formula; space group; case; theory; remark; result; lab value
cubic K₂SrOsO₆; Fm3̄m; -; r2SCAN meta-GGA; -; "volumetric mass density 4.794 g/cc; mean nearest-neighbor separation 2.143 Å; cell length a 8.556 Å; ⟨d⟩ from the K site to its 12 NNs 3.039 Å"; -
tetragonal Hf₂PdCu₂; I4/mmm; -; PBEsol+DMFT; -; "largest lasting magnetic moment of any d shell in the paramagnetic regime 0.030 μ_B; max. instantaneous d moment 0.826 μ_B; effective mass enhancement 1.008"; -
cubic CsKGeCl₆; F4̄3m; -; r²SCAN+rVV10; -; theoretical bandgap 2.39 eV; -
tetragonal Cu₆S₂Se; I4/mmm; -; r2SCAN meta-GGA; -; frequency of the lowest Γ-point optical mode (negative values denote imaginary frequencies) -27.48 cm-1; -
tetragonal Al₇As₅Sb₂; I4̄m2; -; r2SCAN meta-GGA; -; "cell length a 4.119 Å; c 40.69 Å; volumetric mass density 3.883 g/cc; mean nearest-neighbor separation 2.502 Å"; -
orthorhombic La₃PAs₂; Immm; -; PET-OMAD-S (machine-learned potential); -; "polycrystalline shear modulus in the Voigt-Reuss-Hill approximation 16.69 GPa; aggregate Young's modulus Y (VRH) 46.58 GPa; isotropic Poisson ratio (VRH) 0.396; longitudinal sound velocity vl (polycrystalline) 4.070 km/s; transverse elastic wave velocity in the polycrystal 1.691 km/s; elastic-constant Debye temperature TD 186.8 K"; -
orthorhombic LaRhC₂; Amm2; -; SevenNet-l3i5 (machine-learned potential); -; highest Γ-point phonon frequency of the simulation cell 1422 cm-1; -
1T-ZrS₂; P3̄m1; -; DD-RSH-CAM; -; theoretical bandgap 1.67 eV; band gap 1.68 eV (C6, indirect)
monoclinic Cd₃HgZn₂TeSe₅; Cm; -; HSEsol; -; electron effective mass 0.09 mₑ; -
tetragonal TiNb₂Mn₃; P4/mmm; -; DFT (PBEsol); -; theoretical bandgap 0.00 eV; -
MgZn2S2Te; P3m1; -; PET-MAD-S 1.6+D3(BJ) (machine-learned potential); -; E_f -1.06 eV per atom; -
YPt2B2C; I4/mmm; -; r2SCAN meta-GGA; -; volume 12.8 Å³ per atom; -
triclinic SnC₂N₂S₂; P1̄; -; r²SCAN+rVV10; -; E_f 0.07 eV per atom; -
Ti3MoIr2; Cmmm; +1% biaxial strain in the (001) plane; BLYP; -; "near-Fermi-level density of states (DOS, window half-width ≈ 0.2 eV) 0.481 states/eV per atom; elastic strain energy 2.779 meV/atom; ⟨σ∥⟩ (tension positive) 2.802 GPa"; -
orthorhombic GaAl₂As₂Sb; Imm2; +2.4% biaxial strain in the (010) plane; r2SCAN meta-GGA; -; "elastic strain energy 12.59 meV/atom; ⟨σ∥⟩ (tension positive) 3.313 GPa"; -
monoclinic Sr₂Al₃GaS₄Se₄; Pm; -; PBEsol+D3(BJ); doubtful: it includes the strain energy of another functional's geometry; ΔH_mix relative to SrGa₂S₂Se₂ (Cccm) and SrAl₂S₂Se₂ (Cccm) 0.354 meV/atom; -
Zr6IrPd; I4/mmm; -; DFT (PBEsol); without LO-TO splitting; highest optical phonon frequency at Γ 211 cm-1; -
hexagonal Y₂Ni₂Te; P6̄m2; -; r²SCAN+rVV10; -; volume 21.9 Å³ per atom; -
orthorhombic InBPAs; Pmm2; -; PET-MAD-S 1.6 (machine-learned potential); -; frequency of the lowest Γ-point optical mode (negative values denote imaginary frequencies) 106.9 cm-1; -
hexagonal IrB; P6̄m2; -; HSE06 hybrid DFT; -; volume 10.6 Å³ per atom; -
orthorhombic Sc₂Pd₂ZnAu; Amm2; -; DFT (PBEsol); -; theoretical bandgap 0.00 eV; -
rhombohedral Ag₅Sn; R32; +1.2% biaxial strain in the (10-10) plane; PET-OMAD-S (machine-learned potential); -; "elastic strain energy 1.682 meV/atom; ⟨σ∥⟩ (tension positive) 1.396 GPa"; -
tetragonal NaBeP; P4/nmm; -; PBEsol+SOC; -; harmonic average of the effective mass of holes over crystal directions 0.394 mₑ; -
monoclinic ScGaAl₂N₄; P2/m; -; PET-OMAD-S (machine-learned potential); -; "polycrystalline shear modulus in the Voigt-Reuss-Hill approximation 153.8 GPa; aggregate Young's modulus Y (VRH) 371.8 GPa; isotropic Poisson ratio (VRH) 0.209; longitudinal sound velocity vl (polycrystalline) 9.135 km/s; transverse elastic wave velocity in the polycrystal 5.542 km/s; elastic-constant Debye temperature TD 866.6 K"; -
monoclinic P₂Te₅; C2/m; -; HSE06+D3(BJ); -; theoretical bandgap 0.00 eV; -
epsilon-CoSi; -; -; PBEsol+DMFT; -; "largest lasting magnetic moment of any d shell in the paramagnetic regime 0.056 μ_B; max. instantaneous d moment 1.315 μ_B; effective mass enhancement 1.273"; -
orthorhombic SnV₃C₂Ge₂; Pmm2; -; r2SCAN meta-GGA; doubtful; E_f 0.38 eV per atom; -
tetragonal Mg₂CuGaSe₄; I4̄2m; -; r2SCAN meta-GGA; -; electron effective mass 0.17 mₑ; -
rhombohedral CaNiSi₂; R3m; -; WC; -; volume 17.6 Å³ per atom; -
orthorhombic Mg₃HgS₂Se₂; Pmm2; -; mBEEF; -; volume 25.1 Å³ per atom; -
hexagonal Be₂Nb; P6/mmm; -; PET-MAD-S 1.6 (machine-learned potential); -; "elastic constant C44 146.2 GPa; isotropic Poisson ratio (VRH) 0.211; longitudinal sound velocity vl (polycrystalline) 7.341 km/s; transverse elastic wave velocity in the polycrystal 4.445 km/s; elastic-constant Debye temperature TD 647.8 K"; -
tetragonal Mn₃FeAl₄; P4/mmm; +3% biaxial strain in the (110) plane; DFT-LDA; -; theoretical bandgap 0.00 eV; -